First-principles data

CaNiSi₃ (space group I4mm, #107) was studied in r2SCAN meta-GGA, where its electron-phonon resistivity at 300 K equals 18.8 uOhm cm.

Nb₄CrGe₃ (space group I4/mcm, #140) was studied in r2SCAN meta-GGA, where its magnetic moment equals 0.00 μB/atom.

Within anisotropic Eliashberg theory in PBEsol, Mg₆AuPb₂ (space group P-62m, #189) is found to have a T_c obtained by solving the anisotropic Eliashberg equations of 0.2 K.

Ti₃TaC₄ (space group Pm-3m, #221) was studied in r2SCAN meta-GGA, where its cell volume per atom equals 10.4 Å^3/atom.

MgMn2As2 (space group P-3m1) was studied in r2SCAN meta-GGA, where its maximum eigenvalue of the hole effective-mass tensor equals 1.72 m_0, its VB1–VB2 splitting at the VBM equals 0.19 eV, its smallest vertical gap to the next band up among states near the conduction band edge equals 0.08 eV and its minimum energy spacing between the highest and second-highest valence bands near the band edge equals 0.10 eV.

Within a calculation of effective masses (r²SCAN on HSE06's structure, without spin-orbit coupling), CsNaO (space group P4/nmm, #129) (remark: or more) is found to have a maximum eigenvalue of the hole effective-mass tensor of 50 m_0.

Ti₃B₂C₂ (space group R-3m, #166) (compare: mixture) was studied in DFT-LDA, where its DFT-LDA atomic volume equals 9.05 Å^3/atom and its energy of formation ΔE_f (DFT-LDA) equals -1.020 eV/atom.

Measurements on NiGa (Pm-3m) find a linear thermal expansion coefficient of 15.7 10⁻⁶/K (293 K, provisional recommended values). Within DFT (PBEsol), CsCl-type NiGa is found to have a direction-averaged CLTE (PBEsol, full QHA, T = 300 K) of 20.0 ppm/°C and a fraction of the positive thermal expansion canceled by negative-Grüneisen modes at 300 K (PBEsol) of 0.0 %.

OsPdP₆ (space group C2/m, #12) was studied in r2SCAN meta-GGA, where its magnetic moment equals 0.00 μB/atom.

Within r2SCAN meta-GGA, SrPd₂Ge₂ (space group I4/mmm, #139) is found to have a width of the photon-energy interval showing hyperbolic behaviour of 0.00 eV, a C* of 18, a L* value of 75, an a* of 5, a yellowness (b*) of 17 and a smallest principal value of ħω_p of 5.36 eV.

Within DFT (PBE), Tl₂PtTiS₄ (space group I4/mcm, #140) is found to have a mass per unit volume of 6.53 g/cm^3, a ΔE vs. competing phases of 44 meV per atom and an E_coh of 4.11 eV/atom.

Within r2SCAN meta-GGA, CsNa₂HSe₂ (space group I4mm, #107) is found to have a magnetic moment of 0.00 μB/atom.